First-principles data

formula & case & method & remark & result \\
\hline
Si(100)-(2×1):H with one H on each dimer atom & etch step (*O)2(*SiH)SiH + HCl(g) → (*O)2SiHCl + *SiH2 (HCl breaking the Si-Si dimer bond; O inserted in two of its back bonds), periodic surface cell, 1.18 nm² in area & ωB97M-V//r²SCAN+rVV10 with a CCSD(T) cluster correction & r2SCAN+rVV10 missed its lab check on barriers & activation barrier (from the adsorbed state) 1.49 eV; transition-state energy (relative to the separated reactants) 1.37 eV; reverse barrier 2.92 eV; overall barrier (largest rise from any state to a later one) 1.49 eV \\
amorphous SiO$_2$ with 4.1 OH/nm² & reaction OH* + nPrCOOH → C4H7O2* + H2O (nPrCOOH = butanoic acid), 1.45 nm² of surface per supercell & r²SCAN+rVV10 & this method missed its lab check on barriers; one patch of a glass that a learned potential made; the slab has a lower form & activation barrier (from the adsorbed state) 1.10 eV; transition-state energy (relative to the separated reactants) -0.23 eV \\